First-principles data

- ZrTiSe4 (C2/m), sheet, 2 layers: rev-vdW-DF2 density of states within about 0.2 eV of the Fermi level 0.182 states/eV per atom
- V2MoMn, (110) film, about 8 Å thick: r2SCAN density of states within about 0.2 eV of the Fermi level 0.975 states/eV per atom
- ZrTi2Nb2N5 (I4mm), (110) surface, 8.7 Å film: HSE06 density of states within about 0.2 eV of the Fermi level 0.287 states/eV per atom
- tetragonal Ti₂RhSi₂ (100) (P4/mbm, no. 127), 9.1 Å film: r²SCAN+SOC density of states within about 0.2 eV of the Fermi level 0.525 states/eV per atom